[PBEsol on rescaled r²SCAN geometries] Ir [Fm3̄m], freestanding 5.01 nm (100) film, 26-atomic-layer-thick film: density of states at the Fermi level = 0.951 states/(eV atom)
[TASK] (V_N + F) near the interface of polar-oriented GaN with overlying Si₃N₄, Si₃N₄/GaN interface #1 (Ga-polar, (0001)), 1.5 Å on the amorphous Si₃N₄ side (remark: one site in one model; a metastable level in HSE06; the defect moves or rebonds away from this site; the same calculation in HSE06 missed its lab check): transition level above valence band of GaN (+2/+1) = 1.66 eV
[PBE0-D3(BJ)//ωB97X-D3(BJ)] reactant complex of the gas-phase oxidative addition Ir(EtCp)(CO) + CH3CH2I → Ir(C2H5)(EtCp)I(CO), in the S = 1 spin state (remark: not checked against measurements; strong spin-orbit coupling is left out): enthalpy at 298 K relative to the separated reactants = -19.9 kJ/mol
[G0W0@ωB97X-D3(BJ)//ωB97X-D3(BJ)] gaseous PhNO2, name: nitrobenzene (remark: not checked against measurements): binding energy of occupied level 21 (counted from the highest, with levels of like energy grouped) = 37.6 eV
[HSE06] cubic Sc₂O₃, nitrogen interstitial (Nᵢ) (remark: a lower state may be missing; the guest may have taken a host atom's site; the host's gap may be too narrow; this method missed its lab check): transition level above valence band (-1/-3) = 3.54 eV, transition level below conduction band (-1/-3) = 2.17 eV
[PBEsol] a single In adatom on monolayer 1T-SnS2 (remark: the same calculation in r2SCAN+rVV10 missed its lab check on metal adatoms): adsorption energy from the free atom (negative if bound) = -2.569 eV
[HSE06] θ-Al2O3 [C2/m], Be migration by the vacancy mechanism, path: the lowest for long-range travel along one line, on Al's site, paired with a vacancy of Al, charge -4 (remark: the pair may not be bound; a rival form or path lies close; not checked against measurements): migration volume (positive if pressure raises the barrier) = 5.0 Å³, slope of the migration barrier with tensile biaxial strain in the (001) plane = -259 meV/%, slope of the migration barrier with tensile strain under uniaxial stress along [100] = 56 meV/%
[BEEF-vdW on rev-vdW-DF2 geometries] unmodified cobalt (0001), ordered monolayer of the phosphonic acid C10H6F17O3P (R-PO(OH)2 → RPO3H* + ½ H2, R = 1H,1H,2H,2H-perfluorodecyl), 3.17 × 10¹⁴ molecules/cm², 1 per cell (remark: not checked against measurements): reaction energy per molecule (from the uncoated surface and the gas, negative if favourable) = -2.03 eV, work function of the uncoated surface = 5.14 eV
[HSE06] missing O atom with 2 H atoms added, near the boundary of amorphous La₂O₃ on amorphous SiO₂, in the amorphous SiO₂, 1.6 Å away from interface 1 (remark: one site in one model; the defect moves or rebonds away from this site; the passivant doesn't stay bonded at the defect; binding against interstitial H probably comes from the glass's unlike sites, not an attraction; an unsure charge correction; its depth differs with its charge; not checked against measurements): binding energy (positive if bound) relative to 2 separate atoms of interstitial H 3.5 Å into the amorphous SiO2 (Fermi level at mid-gap of amorphous La2O3) = 1.15 eV
[RPBE//rev-vdW-DF2] reaction Cu(P(CH3)3)(Cp)* + O* → Cu(cyclo[CCHCHCHCH])(P(CH3)3)* + OH* on Cu(111) (remark: this method puts whole depositions too far uphill; an adsorbate's ring lies on the surface, and has nearly left its metal): reaction energy (each species adsorbed separately) = -0.37 eV
[r²SCAN+rVV10//rev-vdW-DF2] elementary step *CHC → *C2 + *H on the Si/Ti-terminated (131) facet of TiSi₂ (C54 structure, a < b < c) (remark: not checked against measurements): reaction energy (each species adsorbed separately) = 0.16 eV
[HSE06 on r²SCAN+rVV10 geometries] zinc blende GaN with Mg on 37.5% of the cation sites and W on 12.5% of the cation sites, stress-free, one quasi-random Ga24Mg18W6N48 cell (remark: not checked against measurements): energy relative to the wurtzite phase = -27.6 meV per formula unit
[rev-vdW-DF2] hydroxylated rutile SnO2(110), with 4.7 terminal OH and 4.7 bridging OH per nm², ordered monolayer of the aminosilane C22H49NSi (O-H* + R-SiMe2(NMe2) → O-SiMe2R* + HNMe2, R = octadecyl), 2.33 × 10¹⁴ molecules/cm², 1 per cell (remark: sensitive to the slab's thickness): number of gauche bonds in the tails = 0 per cell, mean number of bonds to the surface = 1 per molecule, bond length from the molecule's Si to the surface's O = 1.70 Å
[PBEsol ΔSCF on r²SCAN+rVV10 geometries] bare NiSi(010), in the setting Pnma, whose b is the shortest axis, surface Si atom (bonded to 4 Ni and Si, and to O of the adsorbate; 0.1 Å above the adsorbate-free surface's top heavy atom; one of 2 alike) beside intact adsorbed Ti(OiPr)4, coverage 0.44 per nm² (remark: its lab check passed, but had no case like this; the thin slab distorts; the surface is metastable, as it has a lower form; partly dissociated, with a bond stretched by over 18%): core-level Si 2p3/2 binding energy (from the Fermi level, calibrated to one measured line) = 100.13 eV, core-level Si 2p3/2 binding-energy shift (relative to the substrate's own line) = 0.37 eV
[HISS] interstitial O near the interface of amorphous HfO2 on amorphous Al2O3, 3.2 Å into the amorphous HfO2 from interface 2, bonded to 1 Al + 1 Hf + 1 O at charge +2, bonded to 1 Al + 2 Hf at charge -2 (remark: one site in one model; the glass itself may hold the carrier; includes a wider rearrangement of the stack; not converged with the cell's size; its depth differs with its charge; the same calculation in HSE06 missed its lab check): transition level above valence band of amorphous HfO2 (+2/+1) = 0.97 eV
[r²SCAN on r²SCAN+rVV10 geometries] Ge(100)-(2×1) with the dangling bond of every dimer atom saturated by one H, reacted ClF3 (split into ClF (on H) and 2 × F (on Ge)), coverage 0.78 × 10¹⁴ cm⁻² (remark: other products may be lower): shift of the vacuum level by the adsorbate (relative to the adsorbate-free surface) = 0.95 eV
[transition-state theory on HSE06-D3(BJ)//r²SCAN+rVV10] InP(110) at zero adsorbate coverage, etch step PF3(g) → F (on 1 In) + PF2 (on 1 P) (PF3 breaking its P-F bond), 1.47 nm² surface cell (remark: not checked against measurements; the saddle may be that of another motion): log10 of the rate of crossing the barrier in s⁻¹ (from the gas at 1 Torr, per free site, 25 °C) = -0.1, log10 of the rate of crossing the barrier in s⁻¹ (from the gas at 1 Torr, per free site, 250 °C) = 0.6, log10 of the rate of crossing the barrier in s⁻¹ (from the gas at 1 Torr, per free site, 600 °C) = 1.1, log10 of the rate constant of crossing the barrier in s⁻¹ (from the adsorbed state, 25 °C) = 3.0, log10 of the rate constant of crossing the barrier in s⁻¹ (from the adsorbed state, 250 °C) = 6.9, log10 of the rate constant of crossing the barrier in s⁻¹ (from the adsorbed state, 600 °C) = 9.0
[PBEsol] isolated Mg adatom on Cl-passivated Si(111) with one Cl per top-layer Si atom (remark: the same calculation in r2SCAN+rVV10 missed its lab check on metal adatoms; the adatom is metastable, as it's lower once it enters or rearranges the surface): adsorption energy from the free atom (negative if bound) = -1.228 eV
[r²SCAN] amorphous SiOₓ (x = 1.75) containing one interstitial Mg atom, charge +2, Fermi level at the gap centre, ⟨lowest-energy site⟩ averaged over the simulation cells (remark: not checked against measurements; the glass is a bond-switching model): solution energy (against bulk Mg) = 1.29 eV, solution energy (against a free Mg atom) = -0.42 eV
[r²SCAN with HSE06 band edges] ordered ZnSe₀.₂₅S₀.₇₅ [P4̄3m], selenium-site hydrogen (H_{Se}), atomically ordered alloy (remark: the host's gap may be too narrow; this method missed its lab check): transition level above valence band (+1/-1) = 2.23 eV, transition level below conduction band (+1/-1) = 0.80 eV
[HSE06 on r²SCAN geometries] a-InGaZnO (In:Ga:Zn = 1:1:4), O atom (bonded to 1 In and 3 Zn at 1.95 to 2.13 Å), sample 6, generated by quenching, no defect introduced (remark: such values missed their lab check; a learned potential made the glass): quadrupole coupling C_Q of ¹⁷O = -3.64 MHz
[rev-vdW-DF2] N₂(ads) on CH₂CHCHCH₂-precovered Ru(0001) with a CH₂CHCHCH₂ areal density of 2.0 × 10^14 cm⁻², surface cell area 1.02 nm² (remark: this method missed its lab check on clean surfaces): adsorption energy (negative if bound) = -0.83 eV, change in adsorption energy from the clean surface (positive if weaker) = -0.09 eV
[B3LYP-D4/C-PCM] the second transition state in the aqueous cleavage of the In-O bond of In(OH)2(H2O)-OSi(OH)3 (a cluster model of a silicate of In) by H2O2 (keeping its O-O bond), 3 further explicit waters, etchant at 1 mol/L, a path on which the metal first binds the new group; at this point: 2 H transfers: In-O distance (bond to the leaving group) = 2.140 Å, magnitude of the imaginary frequency = 1204 cm-1
[ωB97X-D3(BJ)] gas-phase protolysis MoCp2Cl2 + HI → MoCp2ClI + HCl: Mo-Cl distance (reacting bond in the first reactant) = 2.44 Å, Mo-Cl Mayer bond order (reacting bond in the first reactant) = 0.91, Hirshfeld charge on the Mo in the first reactant = 0.50 e, H-I distance (reacting bond in the second reactant) = 1.61 Å, H-I Mayer bond order (reacting bond in the second reactant) = 0.99
[HSE06 on r²SCAN geometries] amorphous gallium zinc oxide with an atomic Ga:Zn ratio of 2:1, Ga atom (bonded to 4 O at 1.82 to 1.90 Å), sample 3, generated by quenching, no defect introduced (remark: such values missed their lab check; a learned potential made the glass): quadrupole coupling C_Q of ⁷¹Ga = -17.1 MHz
[HSE06] N interstitial near the SiO₂/Si₃N₄ interface, 1.3 Å into the amorphous Si3N4 from interface 1, bonded to 1 N + 1 Si at charge +1, bonded to 1 N + 2 Si at charge -1, Fermi level at the VBM of amorphous Si3N4, against N2 molecules (remark: one site in one model; not checked against measurements): formation energy (charge +1) = 1.81 eV, formation energy (charge 0) = 2.51 eV, formation energy (charge -1) = 5.20 eV
[PBEsol ΔSCF on r²SCAN geometries] GaAs, arsenic-site nitrogen complexed with arsenic-site tellurium (N_{As}–Te_{As}), charge +1, atom: N with 4 Ga at 2.03 to 2.08 Å, part of the defect (remark: such values missed their lab check; one k-point can split like atoms by about 0.3 eV; less sure, as charge may have moved towards the hole): core-level N 1s binding-energy shift (relative to N on As's site at charge 0) = 0.26 eV
[rev-vdW-DF2] amorphous InGaZnO₄ with 6.9 OH/nm², band of the bend of OH bonded to Ga and In (the higher in wavenumber of 2 such; one mode per cell) at the reacting site after the step O-H* + O-MoO2Cl* → (O)2MoO2* + HCl (earlier: MoO2Cl2 binds at O-H and loses Cl as HCl), cell area 1.2 nm² (remark: such values missed their lab check in r2SCAN+rVV10; one small patch, and a learned potential made the glass; the product may have lower forms): harmonic wavenumber = 1048 cm-1
[HSE06 ΔSCF on r²SCAN+rVV10 geometries] hydroxylated monoclinic HfO2(-111), with 2.3 terminal OH and 2.3 bridging OH per nm², O atom (bonded to C, and to 2 Hf of the surface) of intact adsorbed Cr(CO)6, coverage 0.76 per nm² (remark: not checked against measurements; a bond of the surface opens; less sure, as electrons probably drifted into a level that the hole pulls down): core-level O 1s binding-energy shift (relative to O bonded to C in gaseous Cr(CO)6) = -3.15 eV
[LAK on r²SCAN geometries] MgZnO2 (Pmc21) with Si on 3.12% of the Zn sites (6.6×10²⁰ cm⁻³), ordered alloy, periodic array of neutral dopants, at the undoped r2SCAN lattice, no spin-orbit coupling (remark: not checked against measurements): dopant scattering potential for electrons (rms matrix element times cell volume, between states 0.56 Å⁻¹ apart and 0.78 eV from the band edge) = 110 eV Å³
[rev-vdW-DF2] cyclic fragment cyclo[CCHCH₂CH₂CHCHCHCH] adsorbed at the Al/Cu-terminated (101) facet of θ-CuAl₂ (remark: this method missed its lab check): formation energy (against CH4(g) and H2(g)) = 8.46 eV
[optB88-vdW//rev-vdW-DF2] the reaction CH3I* → CH3* + I* on Si-terminated HfSi(210) (axes b < c < a) (remark: not checked against measurements): reaction energy (each species adsorbed separately) = -0.98 eV